Computed values

Crystal  Space group  Method  Remark  Result  experiment
AlTiP<sub>2</sub>  P-4m2, tetragonal  DFT (PBE)  -  density 2.636 g/cm³; mean distance to the nearest neighbour 2.402 Å; lattice constant a 3.881 Å; lattice constant c 5.722 Å; mean distance from the P site to its 4 nearest neighbours 2.411 Å  -
rock salt GaN  -  DFT (PBE)  -  density 7.127 g/cm³; mean distance to the nearest neighbour 2.137 Å; lattice constant a 4.273 Å; mean distance from the Ga site to its 6 nearest neighbours 2.137 Å  GaN (P63mc): density = 6.1 g/cm³ (298 K)
Al<sub>2</sub>Ga<sub>3</sub>BN<sub>6</sub>  P3m1, trigonal  DFT (PBE)  -  density 4.737 g/cm³; mean distance to the nearest neighbour 1.838 Å; lattice constant a 3.095 Å; lattice constant c 15.12 Å; mean distance from the Ga site to its 4 nearest neighbours 1.934 Å  -
ZrSi<sub>2</sub>Ge<sub>3</sub>  I-4m2, tetragonal  DFT (PBE)  -  density 4.149 g/cm³; mean distance to the nearest neighbour 2.474 Å; lattice constant a 4.007 Å; lattice constant c 18.21 Å; mean distance from the Zr site to its 4 nearest neighbours 2.679 Å  -
NiCoTe<sub>2</sub>  P-3m1, trigonal  DFT (PBEsol)  -  density 8.984 g/cm³; mean distance to the nearest neighbour 2.584 Å; lattice constant a 3.916 Å; lattice constant c 5.188 Å; mean distance from the Co site to its 8 nearest neighbours 2.584 Å  -
TeMoO<sub>6</sub>  Pm, monoclinic  rVV10  -  density 5.308 g/cm³; mean distance to the nearest neighbour 1.849 Å; lattice constant a 3.867 Å; lattice constant b 3.849 Å; lattice constant c 6.962 Å; β of the conventional cell 105.3 °  -
2H-WTe<sub>2</sub>  -  rev-vdW-DF2  doubtful  density 9.541 g/cm³  WTe2 (Pmn21): density = 9.43 g/cm³
Si<sub>3</sub>As<sub>4</sub>  P-43m, cubic  DFT (LDA)  -  density 4.395 g/cm³; mean distance to the nearest neighbour 2.387 Å; lattice constant a 5.254 Å; mean distance from the Si site to its 4 nearest neighbours 2.387 Å  -